Computed values

| Compound | Functional | Remark | Refractive index n at λ = 1550 nm |
|---|---|---|---|
| amorphous As30Ge11Si11Te48 | r2SCAN with HSE06's shift | a learned potential made the glass | 3.824 |
| amorphous Sb46S54 | r2SCAN with HSE06's shift | a learned potential made the glass | 3.019 |
| amorphous Te55Ge30Se15 | r2SCAN with HSE06's shift | a learned potential made the glass | 3.836 |
| amorphous Ge46Te38Sb16 | r2SCAN with HSE06's shift | a learned potential made the glass | 5.114 |
| amorphous Te48Si26As14Ge12 | r2SCAN with HSE06's shift | a learned potential made the glass | 3.638 |
| amorphous Ge30As25Se45 | r2SCAN with HSE06's shift | a learned potential made the glass | 3.040 |
| amorphous Ge7Se73S20 | r2SCAN with HSE06's shift | a learned potential made the glass | 2.511 |
| amorphous Ag19Si11Te70 | r2SCAN with HSE06's shift | a learned potential made the glass | 4.500 |
| amorphous Ge30Te29Sb28S13 | r2SCAN with HSE06's shift | a learned potential made the glass | 4.896 |
| amorphous Ga15Te77Se8 | r2SCAN with HSE06's shift | a learned potential made the glass | 4.313 |
| amorphous Te44As36Ge20 | r2SCAN with HSE06's shift | a learned potential made the glass | 4.256 |
| amorphous As32Te28Ge25Se15 | r2SCAN with HSE06's shift | a learned potential made the glass | 3.953 |